DFT results

According to ωB97X-D3(BJ), the transition state of the gas-phase protolysis SiHI2OCH3 + CH3OH → SiI2(OCH3)2 + H2 (singlet path) has a H-H distance (forming bond) of 1.10 Å and a H-H Mayer bond order (forming bond) of 0.38.
According to ωB97X-D3(BJ), the transition state for the gas-phase protolysis reaction SiH2FN(CH3)2 + HF → SiHF2N(CH3)2 + H2 (S = 0 pathway) has a H-H distance (forming bond) of 0.98 Å and a H-H Mayer bond order (forming bond) of 0.45.